Calculated properties

NaSmCoTaO₆ (Pmn2₁) / DFT-r2SCAN / density: 7.61 g/cm³ / energy above competing phases: 49 meV/atom
W3O6(BO3)2 (P-3) / DFT-r2SCAN / density: 5.87 g/cm³ / energy above competing phases: 75 meV/atom / cohesive energy: 6.45 eV/atom
Zr₂WN₂ (I4/mmm) / DFT-r2SCAN / density: 10.15 g/cm³ / energy above competing phases: 41 meV/atom / cohesive energy: 7.31 eV/atom / states at Fermi level: 0.25 per eV per atom
TaRuOsIn (F4̄3m) / r2SCAN+rVV10 / density: 15.35 g/cm³ / energy above competing phases: 33 meV/atom / cohesive energy: 6.87 eV/atom
TiVC2 (Fd-3m) / DFT-r2SCAN / density: 5.39 g/cm³ / energy above competing phases: 24 meV/atom / cohesive energy: 6.91 eV/atom / states at Fermi level: 0.37 per eV per atom
SrPoO3 (Imma) / vdW-DF-cx / density: 7.17 g/cm³ / energy above competing phases: 27 meV/atom
SrPt3O4 (Pm-3n) / DFT-r2SCAN / density: 12.08 g/cm³ / energy above competing phases: 54 meV/atom / cohesive energy: 4.99 eV/atom / states at Fermi level: 0.13 per eV per atom
ScHf₃N₄ (Cmmm) / DFT-r2SCAN / density: 11.48 g/cm³ / energy above competing phases: 8 meV/atom / cohesive energy: 7.29 eV/atom / states at Fermi level: 0.27 per eV per atom
Fe₈Os₅Ir₃Al₃₁ (Pmm2) / DFT-r2SCAN / density: 7.40 g/cm³ / energy above competing phases: 61 meV/atom / cohesive energy: 4.92 eV/atom
LiMnCuAl (F4̄3m) / DFT-r2SCAN / density: 4.77 g/cm³ / energy above competing phases: -2 meV/atom / cohesive energy: 3.28 eV/atom / states at Fermi level: 0.14 per eV per atom
AcPaO₄ (I4₁/amd) / DFT-r2SCAN / density: 9.79 g/cm³ / energy above competing phases: 56 meV/atom / cohesive energy: 7.43 eV/atom
LiAg3Sc4S8 (R-3m) / r2SCAN+rVV10 / density: 4.22 g/cm³ / energy above competing phases: 27 meV/atom / cohesive energy: 4.85 eV/atom
PdO₂ (palladium dioxide) (Pbcn) / r2SCAN+rVV10 / density: 7.40 g/cm³ / energy above competing phases: 20 meV/atom / cohesive energy: 3.87 eV/atom; vs measured: PdO2 (rutile, P42/mnm): density 7.44 g/cm³ (powder, pycnometric)
Ag10Pb3S2F4 (I4/mmm) / DFT-r2SCAN / density: 8.90 g/cm³ / energy above competing phases: 23 meV/atom / states at Fermi level: 0.16 per eV per atom
BaCaTaN₃ (P2₁) / DFT-r2SCAN / density: 5.87 g/cm³ / energy above competing phases: 29 meV/atom / cohesive energy: 5.78 eV/atom
ScNiAs (F4̄3m) / DFT-r2SCAN / density: 6.10 g/cm³ / energy above competing phases: 7 meV/atom / cohesive energy: 4.93 eV/atom
Ho5Fe18CoAs12 (P-62m) / DFT-r2SCAN / density: 8.42 g/cm³ / energy above competing phases: 105 meV/atom / states at Fermi level: 0.43 per eV per atom
Ta₂WMo₃N₂ (P4mm) / DFT-r2SCAN / density: 13.51 g/cm³ / energy above competing phases: 21 meV/atom / states at Fermi level: 0.23 per eV per atom
MnOs₈Cu (P3̄m1) / DFT-r2SCAN / density: 19.65 g/cm³ / energy above competing phases: 33 meV/atom / cohesive energy: 7.20 eV/atom / states at Fermi level: 0.56 per eV per atom
Zr₃NbNi₂ (Fd3̄m) / DFT-r2SCAN / density: 7.51 g/cm³ / energy above competing phases: 102 meV/atom / cohesive energy: 5.67 eV/atom / states at Fermi level: 1.10 per eV per atom
Ga2Al3O8 (C2/m) / DFT-r2SCAN / density: 4.57 g/cm³ / energy above competing phases: 93 meV/atom / cohesive energy: 5.62 eV/atom / states at Fermi level: 0.25 per eV per atom
NaScSe (P4/nmm) / r2SCAN+rVV10 / density: 3.05 g/cm³ / energy above competing phases: 74 meV/atom / cohesive energy: 3.86 eV/atom / states at Fermi level: 0.19 per eV per atom
Rb₂PdP₂ (Cmcm) / r2SCAN+rVV10 / density: 4.01 g/cm³ / energy above competing phases: -91 meV/atom / cohesive energy: 3.26 eV/atom
Be3WN4 (Pmn21) / DFT-r2SCAN / density: 6.23 g/cm³ / energy above competing phases: -10 meV/atom / cohesive energy: 5.79 eV/atom
NaBa₂Nb₄O₁₂ (P4/mmm) / DFT-r2SCAN / density: 5.54 g/cm³ / energy above competing phases: 23 meV/atom / cohesive energy: 6.42 eV/atom / states at Fermi level: 0.17 per eV per atom
Cs₃Al₃OSe₄S (P1̄) / DFT-r2SCAN / density: 3.55 g/cm³ / energy above competing phases: 71 meV/atom / cohesive energy: 4.02 eV/atom
Y₆ScS₈ (Fm3̄m) / DFT-r2SCAN / density: 4.19 g/cm³ / energy above competing phases: -2 meV/atom / cohesive energy: 5.81 eV/atom / states at Fermi level: 0.36 per eV per atom
LaDyO₃ (lanthanum dysprosium oxide) (P3m1) / DFT-r2SCAN / density: 7.75 g/cm³ / energy above competing phases: 53 meV/atom
Tl₄PbBi₃ (I4/mmm) / DFT-r2SCAN / density: 10.87 g/cm³ / cohesive energy: 2.24 eV/atom / states at Fermi level: 0.607 per eV per atom
wurtzite cadmium telluride (P6₃mc) / DFT-r2SCAN / density: 5.65 g/cm³ / energy above competing phases: -331 meV/atom / cohesive energy: 2.24 eV/atom; vs measured: density 5.9 g/cm³ (wurtzite, 300 K); CdTe (ZnS type, F-43m): cohesive energy 99 kcal/mol (atomization enthalpy at 298 K, thermochemical cycle)
DySi₃O (R3̄m) / r2SCAN+rVV10 / density: 4.80 g/cm³ / energy above competing phases: 24 meV/atom
YNiC2 (Amm2) / DFT-r2SCAN / density: 5.88 g/cm³ / energy above competing phases: -66 meV/atom / cohesive energy: 6.43 eV/atom / states at Fermi level: 0.27 per eV per atom